According to r2SCAN-D4//ωB97X-D3(BJ), the gas-phase dissociative electron attachment e⁻ + Fe(CO)4(NCMe) → Fe(CO)4⁻ + MeCN (NCMe: acetonitrile) (remark: not checked against measurements; the double hybrid and the other functionals disagree) has a thermochemical threshold energy at 0 K of -1.42 eV. According to rev-vdW-DF2, the reaction cyclo[CCHCHCHCHCH]* + O* → cyclo[CCCHCHCHCH]* + OH* on Ru(10-15) (remark: this method missed its lab check) has an activation barrier from the separately adsorbed reactants of 1.66 eV. According to r2SCAN molecular dynamics, the oxygen recoil atom in hafnium dioxide (monoclinic baddeleyite structure, axes a < b < c, β = 99°, bonded to 4 Hf, 192-atom cell at 0 K, kicked about 3° off [001], 50° from pointing at a bonded neighbour, on a line that passes 0.2 Å from the O atom 2.6 Å ahead) (remark: not checked against measurements) has an energy stored in the relaxed damage (after a recoil of 20.6 eV) of 5.34 eV. At the r2SCAN meta-GGA level, a Zn atom (bonded to 3 O; to 4 O without the defect; 2.75 Å from the defect) at an O vacancy holding one H (charge -1; as H on metal; the missing O was bonded to 4 Zn; nearest metals Zn at 1.8 Å, Zn at 1.9 Å, Zn at 2.1 Å, Zn at 2.7 Å and Zn at 3.1 Å) in non-crystalline In-Zn oxide of metal composition In:Zn = 1:5 (remark: not checked against measurements; a learned potential made the glass; it may ionize in a larger cell; metals trap two of the electrons, and in HSE06 such forms are almost never as stable as charge +1; without the cell's charged background, about 0.2 eV higher per unit of positive charge; with the core hole its sign may differ) shows an initial-state Zn 1s binding-energy shift (relative to its element's mean in the defect-free film) of 0.74 eV and an initial-state Zn 1s binding-energy shift (relative to the same atom without the defect) of 0.61 eV. At the DD-PBE0 on HSE06 geometries level, a Va_Si center in 3C-carborundum [F-43m] (3C polytype, charge +1, spin 1/2, about C2v symmetry, nucleus: C with 4 Si at 1.89 to 1.90 Å, 2.94 Å from the atom with the most spin, mean of 4 alike) (remark: a lower, rearranged state exists; the state is in doubt; may be spin-contaminated) shows an isotropic ¹³C hyperfine coupling a of 13.9 MHz, an axial ¹³C hyperfine coupling b (A∥ = a + 2b) of 3.80 MHz and a net spin on the atom (in its Voronoi cell) of 0.035 electrons. According to HSE06 hybrid DFT, polar orthorhombic (Pca2_1) ZrO2, Mo on 6.25% of cation sites, compensating cation vacancies on 3.12% of cation sites (stress-free, one quasi-random Zr29Mo2O64 cell, single domain, axis 1 the long one and 3 along the polarization as counted from fluorite) (remark: not checked against measurements) has a piezoelectric constant e33 of -1.86 C/m², a piezoelectric constant e31 of -3.20 C/m², a piezoelectric constant e32 of -2.44 C/m², a piezoelectric constant e15 of -0.60 C/m² and a piezoelectric constant e24 of 0.38 C/m². At the transition-state theory on r2SCAN+rVV10 level, the reaction O-H* + SiCl4 → O-SiCl3* + HCl (first ligand exchange) on hydroxyl-covered α-Al2O3(0001) surface bearing 15.3 bridging OH groups nm⁻² (1.37 nm² cell) (remark: this method missed its lab check on barriers) shows a log10 of the rate of crossing the barrier in s⁻¹ (from the gas at 1 Torr, per free site, 100 °C) of -4.3, a log10 of the rate of crossing the barrier in s⁻¹ (from the gas at 1 Torr, per free site, 200 °C) of -3.1, a log10 of the rate of crossing the barrier in s⁻¹ (from the gas at 1 Torr, per free site, 300 °C) of -2.3, a log10 of the rate of crossing the barrier in s⁻¹ (from the gas at 1 Torr, per free site, 400 °C) of -1.7, a log10 of the rate constant of crossing the barrier in s⁻¹ (from the adsorbed state, 100 °C) of 1.3 and a log10 of the rate constant of crossing the barrier in s⁻¹ (from the adsorbed state, 200 °C) of 3.5. At the DFT (PBEsol) level, the coincidence interface of tetragonal MoSi2(110) with β-Si3N4(0001) (matched at 3:1 surface cells, rotated by 29.9°, Si3N4 strained by 3.1% and 2.8%) (remark: not checked against measurements; an idealized interface; a lower structure may exist; its electronic or magnetic state is unsure) shows a work of cleaving inside the MoSi2, leaving its interfacial layer attached of 4.05 J/m².